Computed values

CsFeUSe3 in Cmcm, No. 63 by r²SCAN+rVV10 => Fe–Se nearest-neighbor distance 2.45 Å, U–Se nearest-neighbor distance 2.84 Å, Cs–Se nearest-neighbor distance 3.54 Å
ZnFe2F6 in P21/c by r²SCAN+U => Fe–F nearest-neighbor distance 2.00 Å, Zn–F nearest-neighbor distance 2.01 Å